Q: What does rev-vdW-DF2 give for CHC(C)N adsorbed on CoSi2(110) exposing both Co and Si atoms?
A: The C-N bond length within the adsorbate is 1.34 Å.